Calculated properties

With r²SCAN, we obtain for MgTi2FeIr2Ga2 in #115 an a-axis length of 4.290 Å and a c lattice constant of 6.243 Å.